{"formula": "Li4 N4 Sn1 Ti1", "sg": "No. 12", "xc": "HSEsol", "remark": "doubtful: it includes the strain energy of another functional's geometry", "enthalpy of mixing ΔH_mix from the P-3m1 end members Li2TiN2 and Li2SnN2 [meV/atom]": 61.72}